Calculated properties

crystal, space group, functional, L* (CIELAB colour), a* value, "CIELAB b* (+ yellow, − blue)", C* (CIELAB color)
YZn10Al2, Fmmm, DFT-r2SCAN, 88, -1, -2, 2
Ga1 Pt5 Zn4, #123, DFT-r2SCAN, 79, 1, 7, 7
TiVAl6, P4/mmm, DFT-r2SCAN, 78, -2, 5, 5
Al3 Ga1 La1, #107, DFT-r2SCAN, 81, 3, 0.00, 3
Fe2 Si2 Y1, #139, DFT-r2SCAN, 73, 0.00, 7, 7
Mg4 Sc1 Y1, #216, DFT-r2SCAN, 75, 1, -4, 4
In3 Pt1 Zr12, #123, DFT-r2SCAN, 81, 0.00, 5, 5
Mo7 V5, #12, DFT-r2SCAN, 82, -1, 2, 2